DFT results

pristine Si(001)(2×1), band of the symmetric Si-Cl stretch of Cl bonded to Si (mixed with the motion of the slab's own bonds; Si-Si stretch of Si bonded to two Cl and two Si; one mode per cell) at the reacting site after the step SiCl2(g) → SiCl2* (at the two atoms of one dimer (bare Si and bare Si)), cell area 2.4 nm² by r2SCAN+rVV10 (remark: the product may have lower forms; less sure, as it couples to atoms that were held) => assigned motion's contribution to the vibrational band 37 %
low-cristobalite SiO₂(101) (single-silanol coverage: 4.9 nm⁻²), band of the bend of CH bonded to two C and Ru (mixed with the C-C stretch of CH bonded to two C and Ru; umbrella of CH3 bonded to C; the highest in wavenumber of 5 such; 2 modes per cell) at the reacting site after the step O-H* + Ru(EtCp)(dmpd) → O-Ru(EtCp)* + Hdmpd (dmpd = 2,4-dimethylpentadienyl), cell area 1.6 nm² by r2SCAN+rVV10 (remark: the product may have lower forms) => assigned motion's contribution to the vibrational band 36 %